First-principles data

Crystal  Symmetry  Method  Result
CaRh6Sn6  Immm, No. 71  r²SCAN  plasma frequency 3.97 eV; root-mean-square Fermi velocity 6.27 ×10⁵ m/s; product of electrical resistivity ρ and carrier mean free path λ 22.1 ×10⁻¹⁶ Ω m²; plasma frequency along the direction where it is lowest 1.88 eV; ħω_p (max) 6.31 eV; ρλ product along the best axis 9.22 ×10⁻¹⁶ Ω m²
SrCaMn2O6  I-42m, No. 121  r2SCAN+U  avg. Bader vol. (Sr) 14.1 Å³; avg. Bader vol. (Ca) 11.3 Å³; avg. Bader vol. (Mn) 6.5 Å³; avg. Bader vol. (O) 11.3 Å³
Mg4TiTa3N8  R-3m  r²SCAN  450 nm reflectance 27 %; 550 nm reflectance 13 %; 633 nm reflectance 10 %; 650 nm reflectance 21 %
Mg2Au2Sb  P4/mbm, No. 127  r²SCAN  perceptual lightness L* 90; colour parameter a* 0.00; b* 0.00; chroma in the CIE L*a*b* colour space 0.00